First-principles data

## otherwise H-covered Si(110), loss peak (mostly the Si-H stretch of SiH bonded to three Si) in the infrared difference spectrum (after less before, reacting groups only, field normal to the surface, 20 cm-1 line width) of the step SiH2Cl2(g) → SiHCl2* + H* (at two bonded surface atoms (bare Si and bare Si)), 1.3 nm² cell
r2SCAN+rVV10 results
remark: the product may have lower forms
harmonic frequency ω: 2141 1/cm

## alpha-quartz silicon(IV) oxide, F_{O}-Sn_{Si} complex, charge +1, C1 symmetry, local vibrational mode: the only one, mainly a stretch of Si-F, in a phonon gap
PBEsol at r2SCAN's lattice results
remark: its lab check passed, but had no case like this; may lie within the host's longitudinal optical band
harmonic frequency ω: 888 1/cm